DFT results

When an O atom (neighbours Ga at 1.89 Å (which has 4 O), Zn at 1.89 Å (2 O), Zn at 1.97 Å (4 O); 3.33 Å from the defect) at an O vacancy (charge +1; the missing O was bonded to 2 In and 1 Zn; nearest metals Zn at 1.9 Å, In at 2.3 Å, In at 2.5 Å, Ga at 3.1 Å and Ga at 3.8 Å) in InGaZnO4 in a low-density amorphous state at 5.24 g/cm³ is calculated with LAK on r²SCAN geometries (remark: not checked against measurements; a learned potential made the glass; this form is never the stable one in HSE06), the ¹⁷O a_iso is -54.8 MHz, the principal ¹⁷O HFCC (smallest in magnitude) is -45.8 MHz, the principal ¹⁷O hyperfine coupling constant of intermediate magnitude is -46.3 MHz and the ¹⁷O HFC tensor principal value of greatest magnitude is -72.2 MHz.